Formula, Space group, Method, Result
Ba-Al-Sn compound Ba3Al2Sn4, C2/m, r²SCAN, worst-axis ρ_0λ 357 ×10⁻¹⁶ Ω m²
Ti8Al4CN3, P-3m1, r²SCAN, worst-axis ρ_0λ 30.3 ×10⁻¹⁶ Ω m²
Ti-Mo-Ru compound Ti2MoRu, P4/mmm, r²SCAN, worst-axis ρ_0λ 8.70 ×10⁻¹⁶ Ω m²
Zr-Co-In compound Zr6CoIn2, P-62m, r²SCAN, worst-axis ρ_0λ 40.6 ×10⁻¹⁶ Ω m²; degree of spin polarization of the current 31 %
LaCo2GeB, I4mm, r²SCAN, worst-axis ρ_0λ 24.2 ×10⁻¹⁶ Ω m²
Sc6Pt5Ge (scandium platinum germanide), P2/m, r²SCAN, worst-axis ρ_0λ 19.9 ×10⁻¹⁶ Ω m²
Nb-W-Au compound Nb14WAu, Cmmm, r²SCAN, worst-axis ρ_0λ 11.3 ×10⁻¹⁶ Ω m²
V-Pd-In compound V2Pd9In, P4/mmm, r²SCAN, worst-axis ρ_0λ 69.4 ×10⁻¹⁶ Ω m²
CrSn3Se6, R3, r2SCAN+rVV10, worst-axis ρ_0λ 118 ×10⁻¹⁶ Ω m²; degree of spin polarization of the current -9 %
La-Sc-Ir-Ga compound LaScIr2Ga2, P-3m1, r²SCAN, worst-axis ρ_0λ 16.2 ×10⁻¹⁶ Ω m²
La-Mg-Pd-Sn compound LaMgPdSn2, I-4m2, r²SCAN, worst-axis ρ_0λ 31.6 ×10⁻¹⁶ Ω m²
Cu3Au2Si, Cm, r²SCAN, worst-axis ρ_0λ 13.1 ×10⁻¹⁶ Ω m²
Ba5AuO (barium gold oxide), C2/c, r²SCAN, worst-axis ρ_0λ 80.8 ×10⁻¹⁶ Ω m²; degree of spin polarization of the current -10 %
NaSrFe4As4 (sodium strontium iron arsenide), Cmmm, r²SCAN, worst-axis ρ_0λ 79.2 ×10⁻¹⁶ Ω m²
Y-Cu-Au compound Y2Cu3Au, Imm2, r²SCAN, worst-axis ρ_0λ 20.1 ×10⁻¹⁶ Ω m²
MgPt2Si (magnesium platinum silicide), Cmcm, r²SCAN, worst-axis ρ_0λ 27.3 ×10⁻¹⁶ Ω m²